Calculations on one H2 molecule in a-SiOₓ (x = 1.5, Si₄₄O₆₆ model) (passing through a ring of 6 Si and 6 O at one periodic cell's bottleneck, centred 2.23 Å from the nearest atom of the undisturbed structure, closest contact 2.46 Å between H of the gas and O of the glass) with r2SCAN+rVV10 (remark: the glass is a bond-switching model) yield a jump length across the barrier of 4.1 angstrom, a maximum net displacement of a glass atom in the jump over the barrier of 0.0 angstrom, a hopping barrier for that one jump from its shallower minimum, using coarser settings of 0.36 eV and a diffusion barrier of that individual hop from its more stable site, with coarser settings of 0.42 eV.

Calculations on one Ar atom in non-crystalline HfO₂ (passing through a ring of 4 Hf and 4 O at one periodic cell's bottleneck, centred 1.78 Å from the nearest atom of the undisturbed structure, closest contact 2.40 Å between Ar of the gas and O of the glass) with r2SCAN+rVV10 (remark: a learned potential made the glass; bonds of the glass change; a lower path may be missing) yield a jump length across the barrier of 3.4 angstrom, a maximum net displacement of a glass atom in the jump over the barrier of 1.3 angstrom, a hopping barrier for that one jump from its shallower minimum, using coarser settings of 1.25 eV and a diffusion barrier of that individual hop from its more stable site, with coarser settings of 1.44 eV.